Computed values

crystal & symmetry & case & theory & result & experiment \\
\hline
rhombohedral Ni3CdSnS2 & R-3m, #166 & - & DFT-r2SCAN & net magnetic moment μ 0.00 μ_B/atom & - \\
Ac2O2Te & P-3m1 & - & DFT-r2SCAN & r2SCAN high-frequency relative permittivity 5.30 & - \\
gamma-CuCl & - & - & DFT-r2SCAN & r2SCAN high-frequency relative permittivity 4.50 & electronic permittivity = 3.6 (γ) \\
trigonal Li3Bi2ScS6 & P-3m1, #164 & gap: own, wavelength: 589, thickness: 500 & DFT-r2SCAN & calculated absorption onset relative to the band gap 0.64 eV; calculated Kane energy at the minimum direct band gap 0.78 eV & - \\